Nb<sub>3</sub>Sn (100) (Pm-3n) with a NiS (11-20) (R3m) overlayer; r²SCAN+rVV10; work of separation: 3.79 J/m²; shortest distance across: 2.41 Å; contact potential: 2.04 eV